Simulation summary

product complex of the gas-phase protolysis Rh(CH2CHCHCH2)Cp + HBr → Rh(CH2CHCHCH2)Br + CpH, 2S+1 = 1 by ωB97X-D3(BJ) => ΔS with respect to the free reactants at 298 K and 1 bar -157.0 J/(mol K), Hirshfeld charge of the first reactant fragment 0.33 e